Calculated properties

| compound | space group | method | result |
|---|---|---|---|
| Zr2Bi | Cmcm | r2SCAN meta-GGA | mean net atomic charge of Zr from Bader analysis 0.65 e; mean net atomic charge of Bi from Bader analysis -1.30 e |
| MnGe(SO4)3 | R3c | HSE06 hybrid DFT | calculated energy gap 3.68 eV |
| CaPdSn2 | P21/m | r2SCAN meta-GGA | occupation n_4d per Pd atom 9.4; palladium 4d band centre (filled states only, Fermi level at zero) -3.39 eV; occupation n_5s per Sn atom 1.5; tin 5s band centre (filled states only, Fermi level at zero) -7.54 eV; occupation n_5p per Sn atom 3.0; tin 5p band centre (filled states only, Fermi level at zero) -2.78 eV |
| C6H5N5 | P-1 | r2SCAN+rVV10 shifted to the HSE06 gap | direct absorption edge (α = 1 μm⁻¹) 4.89 eV; calculated blueshift of the absorption onset from the bandgap 0.05 eV; direct absorption edge (α = 10 μm⁻¹) 4.97 eV; α at 589 nm (direct transitions only) 0.00 per μm; ideal solar conversion efficiency of a 0.5 micron thick PV cell without phonon-assisted absorption 0.0 % |
| K6SnF12 | R-3 | r2SCAN meta-GGA | bare plasma frequency ωpl 0.25 eV; √⟨v_F²⟩ 0.23 ×10⁵ m/s; λ × ρ0 198 ×10⁻¹⁶ Ω m²; lowest Drude plasma frequency 0.22 eV; maximum plasma frequency 0.26 eV; product of bulk resistivity and mean free path (ρ0λ) along the optimal axis 186 ×10⁻¹⁶ Ω m² |
| Ca2RuZn3 | R-3m | r2SCAN meta-GGA | mean net atomic charge of Ca from Bader analysis 1.29 e; mean net atomic charge of Ru from Bader analysis -1.22 e; mean net atomic charge of Zn from Bader analysis -0.46 e |
| NbMnGe | P-62m | r2SCAN meta-GGA | occupation n_4p per Ge atom 3.1; germanium 4p band centre (filled states only, Fermi level at zero) -3.77 eV |
| Sc2Zn3Ga4 | Cmce | r2SCAN meta-GGA | Sc 3d projected DOS at the Fermi level (states/eV per Sc atom) 0.77; Zn 3d projected DOS at the Fermi level (states/eV per Zn atom) 0.015; Ga 4s projected DOS at the Fermi level (states/eV per Ga atom) 0.046; Ga 4p projected DOS at the Fermi level (states/eV per Ga atom) 0.26 |
| Au4AlP10 | R3m | r2SCAN meta-GGA | formation energy -0.18 eV atom⁻¹ |
| YbNiIn4 | Cmcm | r2SCAN meta-GGA | 400–700 nm absorption cross section per volume of a sphere in water in the small-particle limit 13 μm²/μm³; 700–1350 nm absorption cross section per volume of a sphere in water in the small-particle limit 4.0 μm²/μm³ |
| Na2BaCeBr8 | P2/m | r2SCAN+rVV10 | Ce–Br nearest-neighbor distance 2.78 Å; Na–Br nearest-neighbor distance 2.85 Å; Ba–Br nearest-neighbor distance 3.07 Å |
| ZnGa4Sn | C2/m | r2SCAN meta-GGA | formation energy 0.15 eV atom⁻¹ |
| Ta (tantalum metal) | P63/mmc | r2SCAN meta-GGA | 400–700 nm absorption cross section per volume of a sphere in water in the small-particle limit 9.1 μm²/μm³; 700–1350 nm absorption cross section per volume of a sphere in water in the small-particle limit 3.1 μm²/μm³ |
| La2Co2GaC | Immm | r2SCAN meta-GGA | bare plasma frequency ωpl 2.36 eV; √⟨v_F²⟩ 2.71 ×10⁵ m/s; λ × ρ0 26.2 ×10⁻¹⁶ Ω m²; lowest Drude plasma frequency 2.07 eV; maximum plasma frequency 2.72 eV; product of bulk resistivity and mean free path (ρ0λ) along the optimal axis 22.2 ×10⁻¹⁶ Ω m² |
| Sc5SbTe5 | C2/m | r2SCAN+rVV10 | bulk elastic modulus 58 GPa |
| CaMg2BiAs | P3m1 | r2SCAN+rVV10 shifted to the HSE06 gap | calculated blueshift of the absorption onset from the bandgap 0.33 eV; direct absorption edge (α = 10 μm⁻¹) 2.35 eV; α at 589 nm (direct transitions only) 2.5 per μm; ideal solar conversion efficiency of a 0.5 micron thick PV cell without phonon-assisted absorption 23.7 % |